Simulation summary

HSE06 hybrid DFT predicts that the (010) surface of CuMoO4-III (P-1) (14.5 Å film) (remark: not the ground state) has a surface energy γ of 0.6 J m-2.

DFT (PBEsol) gives the (10-11) surface of ZrCr6Ge6 (P6/mmm) (7.6 Å film) (remark: doubtful) a magnetic moment of 0.1 μ_B/atom.

MACE-MPA-0 (machine-learned potential) gives trinickel aluminide (Ni3Al) (Pmmn) an enthalpy of formation of -0.4 eV atom⁻¹. When Ni3Al (cubic, Pm-3m) is measured, the formation enthalpy is -153.1 kJ/mol (298 K).

PBEsol+DMFT gives a slab model of the (010) surface of MnIr5 (thickness ~11 Å, Co replacing the outermost Ir atoms) a largest persistent d-electron local moment in the paramagnet of 2.252 Bohr magnetons and an instantaneous d-shell moment (maximum over sites) of 2.883 Bohr magnetons.

HSE06 hybrid DFT gives CaRuO4 (I4_1) a calculated electronic gap between occupied and empty levels of 2.045 eV and a largest local magnetic moment (spin contribution) of 0.949 Bohr magnetons.

SCAN+rVV10 gives a neutral Se-site vacancy (V_Se) in TaMo3S7Se (P3m1) (vs. pure elements, 48 atoms/cell) (remark: doubtful: it includes the strain energy of another functional's geometry) a formation energy of 2.8 eV.

HSE06 hybrid DFT predicts that O replacing F (O_F) (site 1 of 3) in Cs3YF6 (P-1) (1/18 substitution) has a calculated electronic gap between occupied and empty levels of 3.608 eV, a net magnetic moment of the simulation cell (spin only) of 1 Bohr magnetons and a largest local magnetic moment (spin contribution) of 0.899 Bohr magnetons.

DFT (PBEsol) predicts that a neutral Bi interstitial in Ca2Zn2Bi3 (P-1) (28-atom cell, from the pure elements) has a formation energy of 1.3 eV.

DFT (PBEsol) predicts that Sc3Ag3InSe8 (R-3m) has a density of states within about 0.4 eV of the Fermi energy of 0.412 states/eV per atom.

PET-MAD-S 1.6 (machine-learned potential) predicts that a neutral Ge-site vacancy (V_Ge) (site 1 of 2) in Pt2GeSi (Pmc2_1) (vs. pure elements, 32 atoms/cell) has a formation energy of 1.0 eV.

PET-OMat-S (machine-learned potential) predicts that Ni6Ag2Co3CuSn4 (Cm) has a V/N of 14 A^3/atom.

DFT (PBEsol) predicts that the La4SbSe2S (110) surface (Imma) (t_film = 15.2 Å) (remark: doubtful) has a density of states within about 0.2 eV of the Fermi energy of 0.507 states/eV per atom.